Sc<sub>2</sub>Te<sub>3</sub> (scandium telluride) in C2/c, No. 15, at 6 GPa by LDA -> mean density of states in a window of roughly ±0.2 eV centred on E<sub>F</sub> 0.125 states/eV per atom
ScMoFe<sub>4</sub> intermetallic in F-43m, No. 216 by PBEsol -> mean density of states in a window of roughly ±0.2 eV centred on E<sub>F</sub> 1.478 states/eV per atom, degree of spin polarisation around E<sub>F</sub> -17.34 %, G<sub>Hill</sub> 81.33 GPa, polycrystalline Young's modulus (Hill) 200.7 GPa, elastic constant C<sub>11</sub> 215.3 GPa, elastic constant C<sub>12</sub> 81.10 GPa
YFe<sub>2</sub>GeSi in I4mm, No. 107, -0.75% biaxial strain in the (001) plane by mBEEF (remark: doubtful: it relaxed to a cell whose proportions differ from the given one's by over 8%) -> mean density of states in a window of roughly ±0.2 eV centred on E<sub>F</sub> 0.315 states/eV per atom, degree of spin polarisation around E<sub>F</sub> 7.72 %, maximum site-projected spin moment 2.615 μ_B, ΔE vs. the undeformed cell 1.321 meV/atom, ⟨σ<sub>∥</sub>⟩ (tension positive) -1.678 GPa
TiCu<sub>2</sub>Al<sub>3</sub> intermetallic in P4/mmm, No. 123 by r2SCAN -> mean density of states in a window of roughly ±0.2 eV centred on E<sub>F</sub> 0.361 states/eV per atom, free-carrier plasma energy averaged over all directions 4.889 eV, intraband plasma energy for polarisation parallel to the basal plane 4.856 eV, ħω_p,c 4.953 eV, orientation-averaged ρλ product 12.38 10⁻¹⁶ Ω m², ρλ perpendicular to the c-axis 12.91 10⁻¹⁶ Ω m²
Hf<sub>3</sub>SSe<sub>4</sub>Te in P3m1, No. 156 by rVV10 -> mean density of states in a window of roughly ±0.2 eV centred on E<sub>F</sub> 0.203 states/eV per atom, G<sub>Hill</sub> 21.65 GPa, polycrystalline Young's modulus (Hill) 53.66 GPa, elastic constant C<sub>11</sub> 101.6 GPa, elastic constant C<sub>12</sub> 20.29 GPa, elastic constant C<sub>13</sub> 12.57 GPa
TiMnAu<sub>4</sub> intermetallic in C2/m, No. 12 by PBEsol -> mean density of states in a window of roughly ±0.2 eV centred on E<sub>F</sub> 0.510 states/eV per atom, degree of spin polarisation around E<sub>F</sub> 32.81 %, G<sub>Hill</sub> 43.99 GPa, polycrystalline Young's modulus (Hill) 120.9 GPa, maximum site-projected spin moment 3.975 μ_B, Poisson's ratio (Voigt–Reuss–Hill average) 0.374
Mg<sub>4</sub>LaSi<sub>3</sub> (magnesium lanthanum silicide) in P4/mmm, No. 123, on the lattice of Mg4LaGa3 by PBEsol -> mean density of states in a window of roughly ±0.2 eV centred on E<sub>F</sub> 0.347 states/eV per atom
Zr<sub>3</sub>Mg<sub>2</sub> intermetallic in R-3m, No. 166 by r2SCAN -> mean density of states in a window of roughly ±0.2 eV centred on E<sub>F</sub> 1.278 states/eV per atom
Ta<sub>3</sub>Hg intermetallic in Pm-3n, No. 223 by LDA -> mean density of states in a window of roughly ±0.2 eV centred on E<sub>F</sub> 1.552 states/eV per atom
HfAl2Si in Cmcm by HSE06 (remark: doubtful: the k-mesh, or the interpolation on it, may be too coarse) -> mean density of states in a window of roughly ±0.2 eV centred on E<sub>F</sub> 0.274 states/eV per atom
Cu<sub>8</sub>Al intermetallic in I4/mmm, No. 139 by HSE06 -> mean density of states in a window of roughly ±0.2 eV centred on E<sub>F</sub> 0.239 states/eV per atom
ScIrRhSi2 in I-4m2 by r2SCAN-L -> mean density of states in a window of roughly ±0.2 eV centred on E<sub>F</sub> 0.401 states/eV per atom